According to SevenNet-l3i5 (machine-learned potential), In1 O1 Sr3 (Pm-3m, cubic) has a lowest zone-center optical phonon frequency (negative if imaginary) of 70.60 1/cm. According to SOGGA, Ag4 Ba1 Pd2 (I4/mmm, tetragonal) (remark: without LO-TO splitting) has an ω_max(Γ) of 197 1/cm. At the SCAN+rVV10 level, La1 Mo1 O6 Ra2 (Fm-3m, cubic) (biaxial ε_∥ = -1.5%, (001) plane) shows a cell volume per atom of 15.9 Å³ per atom. At the hybrid DFT (HSE06) level, Cl1 La1 Se1 (F-43m, cubic) shows a ΔH_f of -2.40 eV/atom.